Compound; Space group; Case; Method; Remark; Zero phonon line (electron capture at charge 0) [eV]; Relaxation energy (electron capture at charge 0) [eV]; Mean phonon energy (electron capture at charge 0) [meV]; Lower bound on the Huang Rhys factor (electron capture at charge 0); Classical barrier to nonradiative capture (electron capture at charge 0) [eV]; Emission peak if radiative (electron capture at charge 0) [eV]
indium gallium zinc oxide (ZnInGaO4); No. 160; Cd at the In position (CdIn); HSE; "may be too shallow; not checked against measurements"; 2.38; 0.61; 56; 10.8; 1.29; 1.77